At the DFT-r2SCAN level, O6 Pt2 Sc1 (#162) shows an O quadrupolar coupling constant C_Q (absolute value) of 7.52 MHz and a highest zero-field quadrupole resonance frequency of the O nuclei of 2.20 MHz. According to r²SCAN+U, Cr1 Ga1 O6 V1 (#102) has a Cr quadrupolar coupling constant C_Q (absolute value) of 23.4 MHz, a highest zero-field quadrupole resonance frequency of the Cr nuclei of 13.0 MHz, an EFG V_zz (V) of 1.93 ×10²¹ V/m², an asymmetry parameter η of the V EFG tensor of 0.99, a V quadrupolar coupling constant C_Q (absolute value) of 2.43 MHz and a highest zero-field quadrupole resonance frequency of the V nuclei of 0.465 MHz. According to DFT-r2SCAN, Ag3 Ba1 Mg2 (#63) has a Mg quadrupolar coupling constant C_Q (absolute value) of 2.60 MHz and a highest zero-field quadrupole resonance frequency of the Mg nuclei of 0.720 MHz. At the r²SCAN+rVV10 level, Br4 Cl1 Cs1 (#141) shows a Br quadrupolar coupling constant C_Q (absolute value) of 676 MHz, a highest zero-field quadrupole resonance frequency of the Br nuclei of 338 MHz, an EFG V_zz (Cl) of -17.6 ×10²¹ V/m², an asymmetry parameter η of the Cl EFG tensor of 0.00, a Cl quadrupolar coupling constant C_Q (absolute value) of 34.8 MHz and a highest zero-field quadrupole resonance frequency of the Cl nuclei of 17.4 MHz. According to DFT-r2SCAN, Sc2MnAg (P4/mmm) has a Mn quadrupolar coupling constant C_Q (absolute value) of 20.5 MHz, a highest zero-field quadrupole resonance frequency of the Mn nuclei of 6.14 MHz, an EFG V_zz (Ag) of -6.29 ×10²¹ V/m² and an asymmetry parameter η of the Ag EFG tensor of 0.00. According to DFT-r2SCAN, Ba2Pd2Sn (Fdd2) has a Pd quadrupolar coupling constant C_Q (absolute value) of 204 MHz, a highest zero-field quadrupole resonance frequency of the Pd nuclei of 57.4 MHz, an EFG V_zz (Sn) of -5.39 ×10²¹ V/m² and an asymmetry parameter η of the Sn EFG tensor of 0.23. At the DFT-r2SCAN level, Mg1 Pd1 Yb1 (#62) shows a Pd quadrupolar coupling constant C_Q (absolute value) of 78.9 MHz and a highest zero-field quadrupole resonance frequency of the Pd nuclei of 22.4 MHz. According to r²SCAN+rVV10, C10H10N2S6Zn (#15) has a Zn quadrupolar coupling constant C_Q (absolute value) of 6.79 MHz and a highest zero-field quadrupole resonance frequency of the Zn nuclei of 2.03 MHz.